Calculated properties

crystal  case  theory  remark  result
gas-phase oxidative addition Mo(EtCp)2 + CH4 → MoH(EtCp)2(CH3)  -  PW6B95-D3(BJ)//ωB97X-D3(BJ)  the same calculation in ωB97M-V missed its lab check on transition metals' reaction enthalpies  Δ_rH(298 K) -17.9 kJ mol⁻¹
4H-SiC  complex formed by F incorporated on the C sublattice and Sc incorporated on the Si sublattice, 4H polytype, charge -1, spin 1/2, on the hexagonal site of Si and the quasi-cubic site of C, about Cs symmetry, nucleus: C with 4 Si at 1.84 to 1.90 Å, 3.55 Å from the atom with the most spin, mean of 2 alike  HSE06  -  ¹³C Fermi contact term a 10.9 MHz; anisotropic ¹³C HFC A_aniso (A∥ = A_iso + 2A_aniso) 2.39 MHz; atomic spin population (Voronoi partitioning) 0.024 electrons; N_s↑ − N_s↓ in the atom's PAW sphere 0.002 electrons; PAW-sphere p spin population of the atom 0.009 electrons
c-In₂O₃  complex formed by Mg incorporated on the In sublattice and a vacant In site, at In sites with 6 O neighbors (average 2.18 Å) and 6 O neighbors (average 2.19 Å), spin moment 3 μB in the +1 charge state and 2 μB in the 0 charge state  r2SCAN + one-dimensional multiphonon theory with HSE06 coupling  the same atoms are lower as another defect; from an extrapolated curve; other routes probably dominate; such values missed their lab check badly, and real capture can be far faster  electron trapping cross-section at room temperature, direct multiphonon mechanism, trap charge +1 before capture 4.7e-20 cm²
one adsorbed Pt atom at a close-packed step edge of Pt(100)  -  r2SCAN+rVV10  the program warned about an electronic state  nearest-neighbor Pt distance at the step foot 2.59 Å; Bader atomic charge at the step foot -0.04 e; Hirshfeld local magnetic moment magnitude at the bottom of the step 0.00 μ_B
α-cristobalite SiO₂(101) slab with 4.9 single Si–OH groups per square nanometer of surface  reaction In-O-H* + InMe3 → In-O-InMe2* + CH4 (next cycle's ligand exchange; following O-H* + InMe3 → O-InMe2* + CH4 and then O-InMe2* + H2O → O-InMe(OH)* + CH4 and then O-InMe(OH)* + H2O → O-In(OH)2* + CH4; the grafted In is bonded to one O and one OH of the surface), periodic cell with a 1.63 nm² cross section  RPBE//r2SCAN+rVV10  not checked against measurements; the reference surface relaxed to a lower form; the starting fragment isn't quite the equation's  adsorption energy prior to reaction (negative values indicate binding) 0.16 eV
otherwise clean (110)-oriented InSb surface  reaction C2H5* + H* → C2H6(g) (recombinative desorption) at two top atoms that face each other across a trough (In-C2H5 and Sb-H), 1.80 nm² slab cell  RPBE//r2SCAN+rVV10  r2SCAN+rVV10 missed its lab check on barriers  forward reaction barrier, E_a,fwd 0.87 eV; reverse activation energy from the adsorbed products 2.20 eV
hydroxylated m-HfO₂(-111) surface with terminal OH, bridging OH and H₂O coverages of 2.3, 2.3 and 2.3 nm⁻²  Si atom (bonded to 3 C and Cl) of intact adsorbed SiMe3Cl, adsorbate coverage of 0.76 per nm²  r2SCAN+rVV10  -  min. Si-C bond distance 1.85 Å; longest Si–C bond length 1.86 Å; r(Si-Cl) 2.12 Å; vertical position with respect to the top non-H surface atom prior to adsorption 2.5 Å
gas-phase reaction MoOF4 + Si(OSiH3)3 → MoF4 + Si(O)(OSiH3)3  second reactant: a molecular model of an E′ centre, which is a threefold Si with an unpaired electron; surface modeled: silica  r2SCAN-D4//ωB97X-D3(BJ)  not checked against measurements; the pair has a much lower bound form, so the molecule may stay on the site instead  Δ_rH(298 K) 130.5 kJ mol⁻¹